Computed values

bare (010) surface of NiSi (space group Pnma, b < a and b < c), intact adsorbed NO, coverage 0.89 per nm² by r2SCAN on r2SCAN+rVV10 geometries (remark: the thin slab distorts; the surface is metastable, as it has a lower form; at best metastable, as a reacted form is lower) → work function with the adsorbate 4.98 eV
gas-phase reaction Mo(N(CH3)2)4 → Mo(N(CH3)2)3(CH3N) + CH3 by a collision-limit estimate on ωB97M-V//PBE0-D3(BJ) with Lindemann falloff (remark: not checked against measurements) → log10 of an upper bound on the rate constant in s⁻¹ (300 °C, in 100 Pa of N2) 2.5
Si(100)-(2×1), with one Cl on each dimer atom, etch step (*Ge)(*Si)SiCl2 + Cl2(g) → (*Si)SiCl3 + *GeCl (Cl2 breaking the Si-Ge back bond; once the site has reacted with 1 Cl2; Ge in place of one of the site's Si neighbours), 1.18 nm² cell by r2SCAN+rVV10 (remark: not checked against measurements; includes the strain of a crowded layer) → adsorption energy before reaction (negative if bound) -0.16 eV, reaction energy (from the separated reactants to the product) -2.46 eV
amorphous InGaZnO4, O atom (bonded to 1 In, 1 Ga and 1 Zn; to 1 In and 2 Ga without the defect; 1.50 Å from the defect) at interstitial H (charge -1; as a hydroxyl; nearest metals Ga at 2.2 Å, Ga at 2.5 Å, Ga at 2.7 Å, Zn at 2.8 Å and In at 3.0 Å) by HSE06 on r2SCAN geometries (remark: such values missed their lab check; a learned potential made the glass; metals trap two of the electrons, and in HSE06 such forms are almost never as stable as charge +1; includes a lasting rearrangement of the glass) → quadrupole coupling C_Q of ¹⁷O 3.68 MHz
amorphous SiOCN network in which 11% of the atoms are hydrogen (simulation cell Si40O40N18C10H14), one Ne atom, at one cell's bottleneck, in a ring of 9 Si, 6 N and 3 O atoms, centred 1.61 Å from the nearest atom of the undisturbed glass, closest contact Ne to H 1.99 Å by PBE0-D3(BJ) on r2SCAN+rVV10 geometries (remark: not checked against measurements; the glass is a bond-switching model) → barrier to permeation (highest point of the easiest path through the glass, relative to the free gas) 0.34 eV, barrier to diffusion (highest point of the easiest path through the glass, relative to the lowest site) 0.44 eV
gaseous RuO3F, name: fluorotrioxoruthenium by CCSD(T)//ωB97X-D3(BJ) (remark: not checked against measurements; a large triples correction) → vertical ionization energy 10.12 eV, adiabatic ionization energy 10.01 eV
YCu2Sn2 in P4/nmm, r2SCAN structure by DFT (r2SCAN) → ballistic conductance per area (across the (001) plane) 0.380 ×10¹⁵ S/m², ballistic conductance per area (across the (100) plane) 0.497 ×10¹⁵ S/m², ballistic conductance per area (across the (110) plane) 0.476 ×10¹⁵ S/m², ballistic conductance per area (across the (101) plane) 0.494 ×10¹⁵ S/m², ballistic conductance per area (across the (111) plane) 0.475 ×10¹⁵ S/m²
peroxide state of self-trapped holes (charge +2) in amorphous Ga-Zn oxide with cation ratio Ga:Zn = 5:1, on atoms within a few Å of an O site at the top of the valence band, originally bonded to Ga at 1.83 Å, Ga at 1.84 Å, Zn at 2.01 Å, Fermi level at the conduction band minimum, against the perfect film by HSE06 (relaxed in HSE06) (remark: a learned potential made the glass; not checked against measurements, and a related check on crystals missed; one site in one model) → formation energy (charge +2) 5.33 eV
single gas-phase pair of neutral Tc and In atoms, lowest electronic state found, relative to the separate atoms by scalar-relativistic Hartree-Fock (remark: not checked against measurements) → interaction energy (0.8 Å apart) 594.7 eV, interaction energy (0.9 Å apart) 364.8 eV, interaction energy (1 Å apart) 234.4 eV, interaction energy (1.1 Å apart) 156.1 eV, interaction energy (1.2 Å apart) 105.9 eV, interaction energy (1.3 Å apart) 72.36 eV
scission of surface-bound Ru(CH2CHCHCH)(CO)3 into surface-bound Ru(CO)3 and CH2CHCHCH on Ru(0001) by optB88-vdW//rev-vdW-DF2 (remark: this method puts whole depositions too far uphill) → reaction energy (each species adsorbed separately) -0.06 eV
a-InGaZnO (In:Ga:Zn = 1:3:2), Zn atom (bonded to 4 O at 1.86 to 2.15 Å), defect-free, quenched sample 1 by r2SCAN with semicore states (remark: such values missed their lab check; a learned potential made the glass; the sign means little, as η is near 1) → quadrupole coupling C_Q of ⁶⁷Zn 25.3 MHz
fully strained (unrelaxed in-plane) epitaxial Nb layer on Ag(111) by r2SCAN+rVV10 (remark: this method missed its lab check on wetting) → energy per atom to add monolayer 1 from the unstrained bulk metal (negative if it wets) 1.17 eV, energy per atom to add monolayer 2 from the unstrained bulk metal -0.07 eV, energy per atom to add monolayer 3 from the unstrained bulk metal 0.13 eV, change in surface energy from the first monolayer, against the bulk metal 2.61 J/m², binding energy per atom of the first monolayer against free atoms (positive if bound) 5.59 eV, energy per atom to bury the first monolayer under the substrate's top layer -0.49 eV